[DFT-LDA] PdPt5Ge3 [Amm2] (remark: doubtful: the cell and its end members may not have kept one structure): energy of mixing from Pt2Ge and Pd2Ge in the P-62m structure = -14.53 meV/atom
[HSE06 hybrid DFT] Pd4Pt2Ge3 [Amm2] (remark: doubtful: the cell and its end members may not have kept one structure): energy of mixing from Pt2Ge and Pd2Ge in the P-62m structure = -36.79 meV/atom